Q: What does DFT (r2SCAN) give for wurtzite aluminium nitride (P63mc)?
A: The shear elastic modulus is 132.9 GPa and the Young's modulus is 329 GPa.
Experiment gives AlN (P63mc) a shear modulus of 131 GPa (ceramic, average over several tests, plate impact tests) and a Young's modulus of 350 GPa (typical value).

Q: What does DFT (r2SCAN) give for monoclinic CoMn3P4 (Pm)?
A: The shear elastic modulus is 119 GPa and the Young's modulus is 270 GPa.